Computed values

We ran Boltzmann equation in r2SCAN on BeGa2O4 (I-42d) (temperature: 300) and found that its average κ_L at 300 K (BTE, r2SCAN) is 24.49 W/(m K), its lattice contribution to the thermal conductivity along the least conducting axis at 300 K, calculated by solving the BTE with the r²SCAN functional is 23.95 W/(m K), its κ_ph anisotropy ratio (max/min, 300 K, r2SCAN-BTE) is 1.07, its mean relative phonon linewidth at 300 K (BTE, r2SCAN) is 0.63 % and its proportion of κ_L due to wave-like phonon tunnelling at 300 K (Boltzmann equation, r2SCAN) is 1.48 %.
We ran Boltzmann equation in r2SCAN on CaTaNbO4 (Pma2) (temperature: 300) and found that its average κ_L at 300 K (BTE, r2SCAN) is 24.03 W/(m K), its r2SCAN phonon thermal conductivity κ_ph in the direction of poorest heat conduction at 300 K is 7.56 W/(m K), its κ_ph anisotropy (most conductive over least conductive direction) at T = 300 K in r2SCAN is 4.4, its mean relative phonon linewidth at 300 K (r2SCAN) is 0.5 % and its proportion of κ_L due to wave-like phonon tunnelling at 300 K (Boltzmann equation, r2SCAN) is 1.44 %.
We ran Boltzmann equation in r2SCAN on ZrGeO4 (I41/amd) (temperature: 300) and found that its average κ_L at 300 K (BTE, r2SCAN) is 13.95 W/(m K), its lattice contribution to the thermal conductivity along the least conducting axis at 300 K, calculated by solving the BTE with the r²SCAN functional is 13.07 W/(m K), its κ_ph anisotropy ratio (max/min, 300 K, r2SCAN-BTE) is 1.20, its mean relative phonon linewidth at 300 K (BTE, r2SCAN) is 1.37 % and its proportion of κ_L due to wave-like phonon tunnelling at 300 K (Boltzmann equation, r2SCAN) is 3.66 %.
We ran Boltzmann equation in r2SCAN+rVV10 on Te7S (P3221) (temperature: 300) and found that its average κ_L at 300 K (BTE, r2SCAN) is 0.87 W/(m K), its mean relative phonon linewidth at 300 K (BTE, r2SCAN) is 3.10 % and its proportion of κ_L due to wave-like phonon tunnelling at 300 K (Boltzmann equation, r2SCAN) is 17.14 %.